compound & space group & case & functional & result \\
\hline
B5P2AsSb2 & C2 & (100)-oriented surface, 15.3 Å thick layer & r²SCAN & surface energy σ 1.9 J/m2 \\
Rb2NiF4 & I4/mmm & neutral point defect v_Rb, periodic cell with 28 atoms & N12 & total spin moment ms of the cell 1 Bohr magnetons; largest atomic spin magnetic moment 1.591 Bohr magnetons \\
SrAu3Si2 & C2/m & (100) surface, 7.3 Å film & HSE06 & D(E) averaged from about 0.2 eV below to about 0.2 eV above EF 0.309 states/eV per atom \\
ScMo2Al3In & Fmm2 & - & PBEsol & D(E) averaged from about 0.4 eV below to about 0.4 eV above EF 0.507 states/eV per atom; G_VRH 81.82 GPa; E_Hill 205.0 GPa; highest phonon frequency at q = 0 for the cell used in the calculation 385.8 1/cm; mixing energy relative to ScMo2Al4 and ScMo2In4 in the I4/mmm structure 15.58 meV/atom; Poisson's ratio (Voigt–Reuss–Hill average) 0.253 \\
W2TiMoTe8 & P3m1 & - & r2SCAN+rVV10 & length of lattice vector a 3.585 Å; unit-cell edge length c 28.24 Å \\
La2Ni4InGa3 & P-4m2 & neutral point defect La_Ga (4-fold site), periodic cell with 30 atoms & r2SCAN+rVV10+SOC & D(E) averaged from about 0.4 eV below to about 0.4 eV above EF 0.713 states/eV per atom \\
monoclinic InVO4 & C2/m & point defect Nb_In (site 1 of 2), 25% Nb doping & LDA & total spin moment ms of the cell 2 Bohr magnetons; largest atomic spin magnetic moment 0.701 Bohr magnetons \\
Ti6Co5Cu & Immm & - & MACE-MPA-0 (machine-learned potential) & V/N 13 Å³/atom \\